BaIr2GaSn in No. 129 by GGA-PBEsol -> E_f -0.4 eV/atom
Co2Ir3Al5 in No. 12 by r2SCAN meta-GGA -> E_f -0.8 eV/atom